{"compound": "Br1 I2 Rb3", "space_group": "P-3m1", "method": "r2SCAN+rVV10", "energy of formation [eV/atom]": -1.8}
{"compound": "Pu1 Rb2 Sm1 Te4", "space_group": "P2/m", "method": "r2SCAN+rVV10", "energy of formation [eV/atom]": -1.6}
{"compound": "Ca1 Cu1 Rh1 Si2", "space_group": "I-4m2", "method": "r²SCAN", "energy of formation [eV/atom]": -0.7}
{"compound": "Li2 O4 Rb2 Zr1", "space_group": "C2/m", "method": "r²SCAN", "energy of formation [eV/atom]": -2.4}
{"compound": "Ag2 Ba2 Se2 Te1", "space_group": "C2/m", "method": "r2SCAN+rVV10", "energy of formation [eV/atom]": -1.3}
{"compound": "B2 In1 Mg1 O6", "space_group": "R-3", "method": "r²SCAN", "energy of formation [eV/atom]": -2.3}
{"compound": "F4 In1 Li1", "space_group": "Pbcn", "method": "r²SCAN", "energy of formation [eV/atom]": -3.0}
{"compound": "Ba5 Mg1", "space_group": "C2/m", "method": "r²SCAN", "energy of formation [eV/atom]": 0.0}
{"compound": "Fe3 Ni6 Zn1", "space_group": "P2_1/m", "method": "r²SCAN", "energy of formation [eV/atom]": -0.1}
{"compound": "Li1 Pd2 Tl1", "space_group": "I4/mmm", "method": "r²SCAN", "energy of formation [eV/atom]": -0.4}
{"compound": "rock-salt NdSe", "space_group": "Fm-3m", "method": "r2SCAN+rVV10", "energy of formation [eV/atom]": -2.1, "experiment": "formation enthalpy -409.9 kJ/mol (single crystal, 298.15 K, derived from atomisation enthalpy, Knudsen effusion mass spectrometry)"}
{"compound": "B2 Br15 Sc10", "space_group": "P-1", "method": "r²SCAN", "energy of formation [eV/atom]": -1.7}
{"compound": "Ca3 Ge3 O12 Sc2", "space_group": "Ia-3d", "method": "r²SCAN", "energy of formation [eV/atom]": -2.9}
{"compound": "C19H18N2O", "space_group": "P-1", "method": "r2SCAN+rVV10", "energy of formation [eV/atom]": -0.1}
{"compound": "EuMoO4Br", "space_group": "P-1", "method": "r²SCAN", "energy of formation [eV/atom]": -2.4}
{"compound": "C14H18N4O12Zn", "space_group": "P-1", "method": "r2SCAN+rVV10", "energy of formation [eV/atom]": -0.6}